{"formula": "TlMgMnTe₃", "sg": "P2₁/m", "xc": "r2SCAN+rVV10", "cell volume per atom [Å³ per atom]": 30.6}